Rb$_{3}$(OH)$_{3}$·2H$_{2}$O (Pm) / r²SCAN+rVV10 / density 3.15 g/cm³ / cohesive energy 3.54 eV/atom
MnBr$_{2}$ (Pnnm) / r²SCAN+rVV10 / density 4.62 g/cm³ / cohesive energy 3.33 eV/atom; vs experiment: MnBr2 (CdI2 type, P-3m1): density = 4.385 g/cm³ (298 K, pycnometry in toluene); MnBr2 (P-3m1): cohesive energy = 3.09 eV per atom (heats of formation)
NiAs-type ScTe / DFT (PBE) / density 5.56 g/cm³ / energy above competing phases -96 meV/atom / cohesive energy 4.44 eV/atom / states at Fermi level 0.79 per eV per atom; vs experiment: density = 5.65 g/cm³ (hexagonal, 298 K)
2H-AgFeO$_{2}$ (P6$_{3}$/mmc) / DFT (r2SCAN) / density 6.57 g/cm³ / energy above competing phases -6 meV/atom / cohesive energy 4.42 eV/atom; vs experiment: AgFeO2 (delafossite, R-3m): density = 6.39 g/cm³ (single crystal, Berman balance in toluene)
Sr$_{2}$Mn$_{4}$GeP$_{3}$ (P3m1) / DFT (r2SCAN) / density 4.32 g/cm³ / cohesive energy 3.86 eV/atom / states at Fermi level 0.18 per eV per atom
Fe$_{3}$Co$_{2}$Ga (P4mm) / DFT (r2SCAN) / density 8.45 g/cm³ / energy above competing phases 30 meV/atom / cohesive energy 4.56 eV/atom / states at Fermi level 0.46 per eV per atom
AgAsF$_{6}$ (Fm$\bar{3}$m) / DFT (r2SCAN) / density 3.40 g/cm³ / energy above competing phases 19 meV/atom / cohesive energy 3.43 eV/atom
hexagonal perovskite RbMgH3 (P63/mmc) / r²SCAN+rVV10 / density 2.66 g/cm³ / energy above competing phases -19 meV/atom / cohesive energy 2.29 eV/atom
PbMg$_{6}$O$_{8}$ (Cmmm) / DFT (r2SCAN) / density 4.99 g/cm³ / energy above competing phases 113 meV/atom / cohesive energy 4.85 eV/atom
ludwigite-type Ni$_{2}$FeO$_{2}$(BO$_{3}$) / r²SCAN+U / density 5.16 g/cm³ / energy above competing phases -20 meV/atom; vs experiment: density = 5.19 g/cm³ (bonaccordite)
CeNi4B (P6/mmm) / DFT (r2SCAN) / density 8.64 g/cm³ / cohesive energy 5.22 eV/atom / states at Fermi level 0.79 per eV per atom
Fe2GeS4 (P-42m) / DFT (r2SCAN) / density 3.62 g/cm³ / cohesive energy 4.07 eV/atom
NiPdTe (P4/nmm) / r²SCAN+rVV10 / density 9.73 g/cm³ / energy above competing phases 84 meV/atom / cohesive energy 4.13 eV/atom / states at Fermi level 0.71 per eV per atom
CrSbO3 (Pnma) / r²SCAN+U / density 6.46 g/cm³
CaSiB$_{3}$ (P4/mbm) / DFT (r2SCAN) / density 2.61 g/cm³ / energy above competing phases 56 meV/atom / cohesive energy 5.47 eV/atom / states at Fermi level 0.10 per eV per atom
Ni₄YNaB₄ (C2, no. 5) / DFT (r2SCAN) / density 5.52 g/cm³ / energy above competing phases 106 meV/atom / cohesive energy 5.20 eV/atom / states at Fermi level 0.18 per eV per atom